Computed values

Crystal	Case	Method	Remark	Mean cation Bader charge in cation layer 1 (counted from the polarization's positive face) [e]	Mean cation Bader charge in cation layer 2 (counted from the polarization's positive face) [e]	Mean cation Bader charge in cation layer 3 (counted from the polarization's positive face) [e]	Mean cation Bader charge in cation layer 4 (counted from the polarization's positive face) [e]	Mean cation Bader charge in cation layer 5 (counted from the polarization's positive face) [e]	Mean cation Bader charge in cation layer 6 (counted from the polarization's positive face) [e]
polar o-phase (Pca21) ZrO2 (001) film with 6 layers of metal ions and vacuum on both sides	polar axis c, with 2 H2O taken up on each face per 27 Å² cell, faces named by its polarization as cut	r²SCAN+rVV10	not checked against measurements; the film left that phase as it relaxed, and what it became depends on the search	2.70	2.68	2.68	2.68	2.68	2.70
polar o-phase (Pca21) HfO2 (101) film with 12 layers of metal ions and vacuum on both sides	polar axis c, with 1 × (F⁻ added on the positive face and O replaced by F on the negative face) per 36 Å² cell	r²SCAN+rVV10	not checked against measurements	2.61	2.65	2.67	2.66	2.66	2.66
polar o-phase (Pca21) Hf0.5Zr0.5O2 (100) film with 6 layers of metal ions and vacuum on both sides	polar axis c, Hf and Zr in alternate planes, at -1.5% biaxial strain, bare	r²SCAN+rVV10	not checked against measurements	2.58	2.66	2.66	2.66	2.66	2.59